- K₂PmTbO₄ (P2/m, #10): r2SCAN E_f -2.94 eV/atom
- Ti₂CoRh (P4/mmm, #123): r2SCAN absorptive part of the interband relative permittivity at 3 eV 23, absorptive part of the interband relative permittivity at 5 eV 12
- In (indium) (I4₁/acd, #142): r2SCAN mean net atomic charge of In from Bader analysis 0.00 e
- Y₃Ag₂Ga₃ (Cmcm, #63): r2SCAN volume per atom 21.7 Å^3/atom